First-principles data

We ran PBEsol+DMFT on V$_2$Ti$_2$Si$_4$As$_3$P (I4mm) and found that its largest lasting moment of a d shell in the paramagnet is 0.134 μB, its largest instantaneous moment of a d shell is 1.821 μB and its mass enhancement of the quasiparticles is 1.141.